{"formula": "Ti₂In₂O₇", "sg": "C2/m", "case": "(110)-oriented surface, 5.2 Å film", "xc": "DFT-HSE06", "electron affinity [eV]": 3.6}
{"formula": "LaBiO3", "sg": "R-3", "case": "(10-11) surface, 10.2 Å film", "xc": "vdW-DF-cx", "electron affinity [eV]": 3.0}
{"formula": "Si₂Se", "case": "Bi atom occupying a Se lattice site (BiSe) in a sheet, 1 in 16", "xc": "DFT-r2SCAN", "remark": "doubtful", "electron affinity [eV]": 4.6}
{"formula": "ordered Sb₂Se₁.₅Te₁.₅", "case": "isolated sheet", "xc": "DFT-PBEsol", "remark": "doubtful", "electron affinity [eV]": 4.6}
{"formula": "AuUCsSe₃", "sg": "Cmcm", "case": "(110)-oriented surface, 8.0 Å film", "xc": "r²SCAN+SOC", "electron affinity [eV]": 3.9}
{"formula": "MgHg2Se3", "sg": "Imm2", "case": "(100) surface, 8.6 Å film", "xc": "DFT (LDA)", "electron affinity [eV]": 4.7}
{"formula": "CdCa₂I₆", "sg": "C2/m", "case": "isolated sheet, 3 layers", "xc": "r²SCAN+D3(BJ)-ATM", "electron affinity [eV]": 3.7}
{"formula": "strontium pyroniobate (Sr₂Nb₂O₇)", "sg": "C2/m", "case": "(110)-oriented surface, 11.2 Å film", "xc": "DFT-PBEsol", "electron affinity [eV]": 2.2}